compound  case  method  remark  peak cross-section of the O K-edge absorption (1st of 3 peaks) [Mb]  peak cross-section of the O K-edge absorption (2nd of 3 peaks) [Mb]  peak cross-section of the O K-edge absorption (3rd of 3 peaks) [Mb]
low-density a-InGaZnO<sub>4</sub> (ρ = 5.24 g/cm³)  O atom (neighbours Ga at 1.87 Å (which has 4 O), Ga at 1.91 Å (5 O), In at 2.14 Å (4 O); 3.65 Å from the defect) at an O vacancy (charge 0; the missing O was bonded to 2 In and 2 Zn; nearest metals In at 2.1 Å, In at 2.1 Å, Zn at 2.5 Å, Zn at 2.6 Å and Ga at 3.7 Å), spectrum broadened by 1 eV, photon energies calibrated using the experimental ZnO peak  LAK with a full core hole on r2SCAN geometries  not checked against measurements; a learned potential made the glass; includes a lasting rearrangement of the glass  0.94  1.19  0.67